Computed values

Calculations on a (0 1 1̄)-oriented surface of IrP₃O₉ (P1̄, No. 2) with DFT-r2SCAN yield a surface formation energy of 1.04 J/m².